DFT (r2SCAN) run on SbCuTe2 (P21/m, no. 11) finished: average distance from the Sb site to its 9 nearest neighbors = 3.327 Å